Computed values

| Compound | Symmetry | Case | Theory | Result |
|---|---|---|---|---|
| Ni2CoB3 | C2/m | - | DFT (r2SCAN) | density of states within about 0.4 eV of the Fermi energy 0.341 states/eV per atom |
| Cu2NiAg | R-3m | fixed CoNiCu2 cell | DFT-PBEsol | density of states within about 0.2 eV of the Fermi energy 0.458 states/eV per atom; mean Fermi velocity ⟨vF⟩ 6.042 10⁵ m/s; directionally averaged bare plasma frequency 6.819 eV; in-plane Drude plasma frequency 7.013 eV; Drude ħω_p (c-axis component) 6.414 eV; orientationally averaged ρλ figure of merit 7.346 10⁻¹⁶ Ω m² |
| ZnCd2MgTe4 | I-4 | (001) plane strained biaxially by +0.5% | DFT-PBE | electron band mass 0.09 mₑ |
| GaS | P63/mmc | atoms initially in the NiAs-type arrangement | DFT (LDA) | volume per atom 17 Å³/atom |